Computed values

According to PBEsol on HSE06 geometries, the (C_B + C_N) complex in h-BN (P6_3/mmc, No. 194) (experimental lattice parameters, charge state +1, S = 1/2, approximately C_2v symmetry) has an integrated spin density summed over all B sites of 0.04 electrons, an integrated spin density summed over all C sites of 0.42 electrons and an integrated spin density summed over all N sites of 0.54 electrons.